Crystal	System	Theory	Normal component of stress at 36% extension [GPa]	Normal component of stress at 36.75% extension [GPa]	Normal component of stress at 37.5% extension [GPa]	Normal component of stress at 39% extension [GPa]	Normal component of stress at 42% extension [GPa]	Normal component of stress at 45% extension [GPa]
defect-free fcc Cu	stretched perpendicular to the (771) plane at 0 K, zero lateral and shear strain, smallest unit cell, which cannot slip, positive values tensile	DFT-PBEsol	23.0	23.0	23.0	22.9	22.8	22.7